hafnium titanium selenide HfTi₂Se₆, 2D form, uniaxial strain ε_yy = +1.2%, y in-plane and ⊥ shortest lattice vector by HSEsol (remark: doubtful: the step to a band edge, which was taken from another method's bands, may not hold here) → VBM depth below vacuum 5.38 eV